First-principles data

Compound, Space group, Case, Theory, Strain energy [meV atom⁻¹], Average of the two in-plane principal stresses (tension taken as positive) [GPa]
V2Ti2C3, "R3m, No. 160", -1% biaxial strain in the (0001) plane, GFN1-xTB (tight binding), 1.264, -3.277